amorphous MoO3 with 4.1 × 10¹⁴ OH/cm² (model of Mo native oxide), reaction O-H* + HfCl4 → O-HfCl3* + HCl at a full inhibitor layer of aniline (bound by aniline + OH* → C6H6N* + H2O; 2.7 per nm²), 1.46 nm² cell, gas at 10 Pa / transition-state theory on r²SCAN+rVV10 (remark: not checked against measurements; from a constrained structure, not a true saddle; one patch of a glass that a learned potential made; with estimated vibrations) / kB T² d ln k/dT for the reaction from the adsorbed state at 250 °C: 0.44 eV / log10 A (s⁻¹), reaction from the adsorbed state, 250 °C: 13.1 / log10[k(250 °C)/s⁻¹] for the adsorbed precursor state reacting: 8.9 / log10 of the reactive sticking probability at 250 °C: 0.0
isolated neutral Mo–Ag atom pair, lowest electronic state found, head-on collision, by centre-of-mass energy / scalar-relativistic MP2 (remark: not checked against measurements) / distance of closest approach at 1 eV: 2.058 Å / distance of closest approach at 30 eV: 1.440 Å / distance of closest approach at 100 eV: 1.158 Å / distance of closest approach at 300 eV: 0.922 Å / distance of closest approach at 1000 eV: 0.693 Å